DFT results

WHfS3Se (P3m1) by r2SCAN+rVV10 -> N(E) within ~0.2 eV of E_F 0.241 states/eV per atom
ZrNiCu (P-62m), +1.5% uniaxial strain along [1-100] by PW91 -> N(E) within ~0.2 eV of E_F 0.732 states/eV per atom
AlHg (P-6m2) by r²SCAN -> N(E) within ~0.2 eV of E_F 0.395 states/eV per atom, average electron speed at the Fermi level 13.29 10⁵ m/s
CsCl-type LiMg by GGA-PBE -> N(E) within ~0.2 eV of E_F 0.415 states/eV per atom, average electron speed at the Fermi level 9.209 10⁵ m/s, G_Hill 16.70 GPa, isotropic Young's modulus in the Voigt–Reuss–Hill (VRH) scheme 41.30 GPa, C11 35.85 GPa, C12 21.29 GPa
Nb2CoNiSi2 (R-3m), at the lattice parameters of W2CoNiSi2 by AM05 -> N(E) within ~0.2 eV of E_F 0.895 states/eV per atom
ScB3N4 (Pmm2) by PBE+D3(BJ) -> N(E) within ~0.2 eV of E_F 0.120 states/eV per atom
La2FeAlO6 (P4/mmm), at p = 20 GPa by GGA-PBE -> N(E) within ~0.2 eV of E_F 0.238 states/eV per atom, spin polarisation in the vicinity of the Fermi level -56.50 %
Li5TiNAs2 (P4/mmm) by r²SCAN (remark: doubtful: the k-mesh, or the interpolation on it, may be too coarse) -> N(E) within ~0.2 eV of E_F 0.100 states/eV per atom
WMoN2 (Pmm2), +1.5% uniaxial strain along [100] by vdW-DF-cx -> N(E) within ~0.2 eV of E_F 0.527 states/eV per atom, average electron speed at the Fermi level 5.455 10⁵ m/s, strain energy 3.923 meV per atom, uniaxial stress σ (positive in tension) 7.922 GPa
rhodium dioxide (Fm-3m) by LAK -> N(E) within ~0.2 eV of E_F 0.445 states/eV per atom, average electron speed at the Fermi level 4.637 10⁵ m/s
SnTe5, 2D sheet by r²SCAN -> N(E) within ~0.2 eV of E_F 0.360 states/eV per atom
La2Ni2In (P4/mbm), +1.5% shear strain between [110] and [001] by LAK -> N(E) within ~0.2 eV of E_F 0.669 states/eV per atom
Pd2Pt2GeSi (P-6m2) by GGA-PBEsol -> N(E) within ~0.2 eV of E_F 0.573 states/eV per atom
hexagonal close-packed rhodium by r²SCAN -> N(E) within ~0.2 eV of E_F 1.639 states/eV per atom, average electron speed at the Fermi level 3.888 10⁵ m/s
white tin (tin) by WC -> N(E) within ~0.2 eV of E_F 0.468 states/eV per atom, average electron speed at the Fermi level 12.91 10⁵ m/s
ZrZn2Al (P4/mmm), at the lattice parameters of ZrZn2Ga by GGA-PBE -> N(E) within ~0.2 eV of E_F 0.318 states/eV per atom, average electron speed at the Fermi level 6.142 10⁵ m/s, G_Hill 67.41 GPa, isotropic Young's modulus in the Voigt–Reuss–Hill (VRH) scheme 165.0 GPa, C11 175.9 GPa, C12 75.21 GPa
YSn3 (Pm-3m) by LDA (remark: doubtful) -> N(E) within ~0.2 eV of E_F 0.476 states/eV per atom, average electron speed at the Fermi level 7.248 10⁵ m/s
ScAl2 (Fd-3m), at the lattice parameters of YAl2 by LDA -> N(E) within ~0.2 eV of E_F 0.639 states/eV per atom
CrNi3 (R-3m), under biaxial strain of -3.6% in the (0001) plane by GGA-PBE -> N(E) within ~0.2 eV of E_F 1.376 states/eV per atom, average electron speed at the Fermi level 2.725 10⁵ m/s, spin polarisation in the vicinity of the Fermi level -31.42 %, highest spin moment of any atom 0.419 Bohr magnetons, strain energy 47.23 meV per atom, mean in-plane normal stress in the tension-positive convention -20.36 GPa
B2 ruthenium aluminide (Pm-3m), under biaxial strain of +2.4% in the (001) plane by GGA-PBEsol -> N(E) within ~0.2 eV of E_F 0.786 states/eV per atom, average electron speed at the Fermi level 5.556 10⁵ m/s, mean in-plane normal stress in the tension-positive convention 7.891 GPa
Hf2VRu (P4/mmm) by WC -> N(E) within ~0.2 eV of E_F 1.281 states/eV per atom, average electron speed at the Fermi level 3.542 10⁵ m/s
SrZrPd4Si4 (P4mm) by GGA-PBEsol -> N(E) within ~0.2 eV of E_F 0.531 states/eV per atom
palladium by AM05 -> N(E) within ~0.2 eV of E_F 2.141 states/eV per atom, average electron speed at the Fermi level 2.965 10⁵ m/s
Si2GeC (Cm), +2% uniaxial strain along [010] by LDA -> N(E) within ~0.2 eV of E_F 0.128 states/eV per atom, strain energy 3.194 meV per atom, uniaxial stress σ (positive in tension) 3.334 GPa
Pt2InP (Pmn2_1), -2% uniaxial strain parallel to [001] by LDA -> N(E) within ~0.2 eV of E_F 0.323 states/eV per atom
L12 TiZn3 (Pm-3m) by LAK -> N(E) within ~0.2 eV of E_F 0.743 states/eV per atom, average electron speed at the Fermi level 3.866 10⁵ m/s
Zn4SnSe5 (R-3m) by GGA-PBEsol -> N(E) within ~0.2 eV of E_F 0.114 states/eV per atom
Ti2Nb2CN3 (I4/mmm) by PW91 -> N(E) within ~0.2 eV of E_F 0.407 states/eV per atom
ordered Hf0.5Zr0.5C (R-3m) by LDA -> N(E) within ~0.2 eV of E_F 0.151 states/eV per atom, average electron speed at the Fermi level 5.863 10⁵ m/s
BaSrZrNbO6 (P4mm) by LDA -> N(E) within ~0.2 eV of E_F 0.220 states/eV per atom
CuSn3O4 (Pmm2) by r2SCAN+D3(BJ) -> N(E) within ~0.2 eV of E_F 0.207 states/eV per atom
GeSb2Se4 (R-3m) by rev-vdW-DF2 -> N(E) within ~0.2 eV of E_F 0.261 states/eV per atom, relative energy vs. the I-4m2 polymorph 97.76 meV per atom